formula & symmetry & system & functional & remark & result \\
\hline
ordered In₀.₂₅Ga₀.₇₅ & - & (100)-oriented film, film thickness ca. 8 Å, Miller indices {110} in the underlying tetragonal lattice, Pd substitution at the outermost Ga positions & r²SCAN & - & density of states within about 0.2 eV of the Fermi energy 0.389 states/eV per atom \\
Al₅MnRh₆(010) surface & Cmmm & 18.9 Å thin film & r²SCAN & - & density of states within about 0.2 eV of the Fermi energy 0.249 states/eV per atom; spin polarization around the Fermi energy 5.04 %; largest atomic spin magnetic moment 4.019 μB \\
ScGa2AlN4 & P-4m2 & neutral Sc vacancy, 32-atom cell & r²SCAN & - & mean radial displacement of the defect's first coordination shell (positive outward) 0.346 Å; displacement d_max of the most displaced host atom 0.353 Å \\
In₇Ir₃ & Im3̄m & Inᵢ×, 40-atom supercell & LDA (VWN) & doubtful & net magnetic moment of the simulation cell (spin only) 0.000 μB; largest atomic spin magnetic moment 0.000 μB \\
As₃Ga₅N₂ & C2 & Gaᵢ×, 30-atom supercell & HSE & - & computed max. energy gap near EF 0.331 eV; computed highest occupied to lowest unoccupied eigenvalue gap 0.000 eV \\
Ag₆Al & C2/m & - & GGA-PBEsol & - & density of states within about 0.2 eV of the Fermi energy 0.279 states/eV per atom; Hill shear modulus 30.81 GPa; Hill-averaged Young's modulus 85.10 GPa; polycrystalline Poisson's ratio ν (Hill average) 0.381; isotropic aggregate VP 4.057 km s⁻¹; vt (polycrystal) 1.778 km s⁻¹ \\
Ge₆Ru₇Sc₄ & Im3̄m & Ir_{Ru} (6-fold site), substituted fraction x = 1/14 & HSE & - & density of states within about 0.4 eV of the Fermi energy 0.488 states/eV per atom \\
SrSnO3 & Imma & P substituting for O (4-fold site), 2.78% P & GGA-PBEsol & - & net magnetic moment of the simulation cell (spin only) 1 μB; largest atomic spin magnetic moment 0.441 μB \\
Ag3SeF2 & Immm & - & HISS & - & density of states within about 0.4 eV of the Fermi energy 0.164 states/eV per atom \\
Al₃Cu₈Ru & P3m1 & Au_{Cu} (site 1 of 8), dopant: Au, 12.5% & r²SCAN & - & unit-cell parameter a 4.142 Å; c 10.36 Å; doped-site bond distance d_avg, averaged over the 14 nearest neighbours 2.790 Å; volumetric strain based on volume per atom 4.573 % \\
C₃SiTa₂W₂ & C2/m & - & r²SCAN & doubtful: it includes the strain energy of another functional's geometry & formation energy from the elements -0.06 eV atom⁻¹ \\
Co₂Ga₃Ni & P4/mmm & Cu_{Co}, substituted fraction x = 1/8 & HSE & doubtful: it includes the strain energy of another functional's geometry & substitutional energy 0.39 eV \\